formula  case  functional  remark  decadic logarithm of the rate of uptake on adsorbate-free Si normalised to that on Si2N2O (lower bound, 500 °C)  decadic logarithm of the rate of uptake on adsorbate-free Si normalised to that on Si2N2O (lower bound, 600 °C)  upper bound on log₁₀[r_uptake(bare Si)/r_uptake(Si2N2O)] at T = 500 °C  upper bound on log₁₀[r_uptake(bare Si)/r_uptake(Si2N2O)] at T = 600 °C
bare Si(100), with buckled dimers (p(2×2)) versus amorphous Si2N2O with 1.7 NH2, 3.4 OH and 3.4 NH per nm²  initial uptake of Si2H6 with no inhibitor, precursor pressure of 10 Pa  transition-state theory on rev-vdW-DF2//r²SCAN+rVV10 (no better than guessing on published processes)  this method missed its lab check on sticking probabilities; first steps on ideal surfaces, not a film's selectivity; one patch of a glass that a learned potential made; the limits are for a further step that takes 1 s or no time; the slab has a lower form; this approach missed its lab check on selectivity  5.9  5.3  7.9  6.9